According to transition-state theory with Eckart tunneling on ωB97M-V//ωB97X-D3(BJ), the homogeneous gas-phase protolytic reaction between HfCl4 and CH3CH2OH producing Hf(CH3CH2O)Cl3 and HCl (remark: this method missed its lab check on rates) has a log10 k at 100 °C (high-pressure limit, k in cm³ molecule⁻¹ s⁻¹) of -13.6, a log10 k at 200 °C (high-pressure limit, k in cm³ molecule⁻¹ s⁻¹) of -13.7, a log10 k at 300 °C (high-pressure limit, k in cm³ molecule⁻¹ s⁻¹) of -13.7 and a log10 k at 400 °C (high-pressure limit, k in cm³ molecule⁻¹ s⁻¹) of -13.7.

At the HSE06 on r2SCAN geometries level, an O atom (bonded to 1 In and 2 Ga at 1.83 to 2.09 Å) in amorphous indium gallium zinc oxide with an atomic ratio of In:Ga:Zn = 2:1:2 (pristine structure from quench run 5) (remark: such values missed their lab check; a learned potential made the glass) shows a ¹⁷O quadrupolar coupling constant C_Q of 5.58 MHz.